Calculated properties

1. isolated slab with 4 metal-atom layers built from bulk P42/nmc Hf0.5Zr0.5O2 in the (100) orientation, indices defined for lattice constants 3.6, 3.6, 5.2 Å, hafnium and zirconium occupying alternate planes, nothing adsorbed: r2SCAN+rVV10 (remark: not checked against measurements; the film left that phase as it relaxed, and what it became depends on the search) excess energy per surface area (mean of both faces, relative to the crystal) 1.480 J/m², energy relative to the bulk monoclinic (P21/c) phase 950.9 meV per cation, magnitude of the difference between its faces' vacuum levels 0.00 eV
2. a free-standing (111) film of 5 cation layers cut from rhombohedral (R3) HfO2, indexed on a 5.1 × 5.1 × 5.1 Å cell, at -1.5% biaxial strain, bare, faces named by its polarization as cut: PBEsol on r2SCAN+rVV10 geometries (remark: not checked against measurements; the film left that phase as it relaxed, and what it became depends on the search) excess energy per surface area (mean of both faces, relative to the equally strained crystal) 0.864 J/m², energy relative to the bulk monoclinic (P21/c) phase without strain 439.4 meV per cation, vacuum level at the polarization's positive face minus that at its negative face 0.00 eV